Computed values

Compound, Space group, Case, Method, Remark, Result
MnSnSb2O8, Cmmm, "(010) surface, 3.4 Å film", DFT-LDA, not the ground state; doubtful: it includes the strain energy of another functional's geometry, specific surface energy 0.89 J/m^2
Pt3Se4, No. 166, "neutral C_i center, 28-atom cell, Se-rich", r2SCAN+rVV10, -, E_f 4.12 eV
Ba2SeTe, No. 123, -, r2SCAN meta-GGA, -, lattice parameter a 4.858 Å; lattice constant c 6.873 Å
Pd3Ni(100), No. 139, 3.8 Å film, MS1, doubtful: it includes the strain energy of another functional's geometry, specific surface energy 1.75 J/m^2
Nb7V, I4/mmm, "neutral Nb vacancy (next to 12 Nb and 2 V), 32-atom cell", r2SCAN meta-GGA, -, density of states within about 0.4 eV of the Fermi energy 1.357 states/eV per atom
Mn2CoAl, No. 216, "Zn_Mn center (next to 4 Co and 4 Mn), 1 in 16", HSE06 hybrid DFT, "doubtful: the moment doesn't fit the electron count, so bands are partly filled on this k-mesh", calculated energy gap between occupied and unoccupied states 0.000 eV; net spin magnetic moment per cell 64 μB; largest local spin magnetic moment μ_spin 3.798 μB
Pb4SnSe4Te(11-20), No. 166, 4.3 Å film, HSE06 hybrid DFT, -, ionization energy 5.05 eV
In4N2PSb, No. 38, "Sn_Sb center, 1 in 4", r2SCAN+SOC, doubtful: it includes the strain energy of another functional's geometry, ΔE_sub 0.03 eV